[r2SCAN+U+rVV10] monoclinic NH4V(NH3)O(PO4) [P21]: square root of the per-axis mean-square displacement (MSD) of V at 0 K = 0.044 angstrom, square root of the per-axis mean-square displacement (MSD) of P at 0 K = 0.043 angstrom, square root of the per-axis mean-square displacement (MSD) of O at 0 K = 0.064 angstrom, square root of the per-axis mean-square displacement (MSD) of N at 0 K = 0.069 angstrom, square root of the per-axis mean-square displacement (MSD) of H at 0 K = 0.144 angstrom
[r2SCAN] cubic In3AlSb4 [P-43m]: hole Fröhlich mass = 0.37 m_0, Fröhlich-model mass m* of conduction electrons = 0.039 m_0
[PBEsol + SOC] trigonal ditantalum nitride [P-31m]: a-axis resistivity at 300 K = 40 micro-ohm cm, resistivity ρ_c at T = 300 K = 19 micro-ohm cm [measured: Ta2N (hexagonal): resistivity = 263 μΩ cm]
[r2SCAN] ZnSn2O5 [Cmcm]: formation enthalpy = -1.7 eV atom⁻¹